With DFT-HSE06, we obtain for a (11$\bar{2}$0)-oriented surface of Co3 Ni2 Rh1 (space group P3m1) (6.3 Å film) a computed band gap of 0.00 eV.